DFT results

CCHCHCO* → CHCHC* + CO* on Ru(10-11)
functional: RPBE//rev-vdW-DF2
forward activation barrier from the adsorbed reactant: 0.66 eV

surface reaction SiO_ads → O_ads + Si_ads on the mixed Ni–Si termination of NiSi(111)
functional: r²SCAN+rVV10//rev-vdW-DF2
remark: the same calculation in rev-vdW-DF2 missed its lab check
forward activation barrier from the adsorbed reactant: 1.44 eV
TS energy vs. gas-phase reactant: -2.40 eV

the reaction cyclo[CH(SiCl)CHCHCHCH]* → (Cp)* + SiCl* on Si-terminated C49-TiSi2(021) (axes a < c < b)
functional: rev-vdW-DF2
remark: this method missed its lab check
forward activation barrier from the adsorbed reactant: 0.65 eV

CHC* → C2* + H* on Mo(321)
functional: optB88-vdW//rev-vdW-DF2
remark: the same calculation in rev-vdW-DF2 missed its lab check
forward activation barrier from the adsorbed reactant: 0.76 eV

dissociation of adsorbed CH₂CH into CH₂C* and H* on Al-terminated Al₃Ta(110)
functional: optB88-vdW//rev-vdW-DF2
remark: the same calculation in rev-vdW-DF2 missed its lab check
forward activation barrier from the adsorbed reactant: 0.82 eV

*Ti(NH₂)F₃ → *Ti(NH)F₃ + *H on the N/Ti-terminated TiN(100) facet
functional: rev-vdW-DF2
remark: this method missed its lab check
forward activation barrier from the adsorbed reactant: 1.38 eV

the reaction BC* → B* + C* on Rh(111)
functional: optB88-vdW//rev-vdW-DF2
remark: the same calculation in rev-vdW-DF2 missed its lab check
forward activation barrier from the adsorbed reactant: 0.84 eV

reaction Ir(hfac)(CO)* → Ir(hfac)* + CO* on Ir(111), hfac: hexafluoroacetylacetonate
functional: optB88-vdW//rev-vdW-DF2
remark: the same calculation in rev-vdW-DF2 missed its lab check
forward activation barrier from the adsorbed reactant: 0.43 eV